| crystal | space group | case | method | remark | result |
|---|---|---|---|---|---|
| Rh<sub>3</sub>PtAl<sub>4</sub> | P4/mmm, No. 123 | neutral Pt vacancy defect, periodic cell with 32 atoms | DFT (r2SCAN) | - | DOS near E<sub>F</sub> (about ±0.4 eV) 0.293 states/eV per atom |
| La<sub>3</sub>ScO<sub>6</sub> | Amm2, No. 38 | (010) slab, t<sub>film</sub> = 14.0 Å | r²SCAN+D3(BJ) | doubtful: the cell's symmetry or starting geometry may have kept it from a lower structure | E<sub>surf</sub> 1.76 J m⁻² |
| Pt<sub>2</sub>Al<sub>3</sub> | P-3m1, No. 164 | (11-20) slab, t<sub>film</sub> = 4.2 Å | hybrid DFT (HSE06) | doubtful | DOS near E<sub>F</sub> (about ±0.2 eV) 0.315 states/eV per atom |
| Zn<sub>2</sub>Al<sub>3</sub> | P-3m1, No. 164 | neutral Zn-on-Al antisite defect (next to 6 Al and 6 Zn), periodic cell with 35 atoms | DFT (r2SCAN) | - | average displacement of first-nearest-neighbor atoms away from the defect site -0.013 Å; largest atomic shift in the host crystal 0.014 Å |
| ScNbRuRh | F-43m | neutral Sc-on-Rh antisite, 32-atom cell | DFT (r2SCAN) | - | average displacement of first-nearest-neighbor atoms away from the defect site 0.061 Å; largest atomic shift in the host crystal 0.069 Å |
| W₂ReS₄Se₂ | Cm | freestanding sheet, 1-layer slab | r²SCAN+D3(BJ) | - | cleavage energy 0.48 J m⁻² |
| FrAu<sub>3</sub>Se<sub>2</sub> | C2/m, No. 12 | - | DFT (PBEsol) | - | Hill shear modulus 5.77 GPa; isotropic Young's modulus in the Voigt–Reuss–Hill (VRH) scheme 15.01 GPa; Voigt-Reuss-Hill Poisson ratio ν<sub>VRH</sub> 0.300; polycrystalline longitudinal elastic wave velocity v<sub>l</sub> 1.507 km/s; aggregate shear-wave velocity V<sub>S</sub> 0.806 km/s; Debye temperature Θ<sub>D</sub> from the average sound velocity 86.00 K |
| RhAgTe<sub>4</sub> | P2/m, No. 10 | (100) slab, t<sub>film</sub> = 5.1 Å | DFT (PBEsol) | - | E<sub>surf</sub> 0.39 J m⁻² |
| Sr<sub>2</sub>Pd<sub>2</sub>Ga | Fdd2, No. 43 | (100) slab, t<sub>film</sub> = 10.1 Å | DFT (PBEsol) | - | E<sub>surf</sub> 0.94 J m⁻² |
| HfSeTe | P-3m1, No. 164 | sheet, 1 monolayer | r²SCAN+D3(BJ) | - | electron affinity (EA) 4.72 eV |
| HgZn<sub>3</sub>S<sub>3</sub>Te | P3m1, No. 156 | (11-20) slab, t<sub>film</sub> = 4.0 Å | DFT (PBEsol) | - | E<sub>surf</sub> 0.22 J m⁻² |
| Fr<sub>2</sub>MnCl<sub>4</sub> | I4/mmm, No. 139 | neutral Cl vacancy defect (next to 1 Mn), 28-atom host supercell, chemical potentials taken from the elemental phases | r²SCAN+rVV10 | - | defect formation enthalpy ΔH<sub>f</sub> 4.66 eV |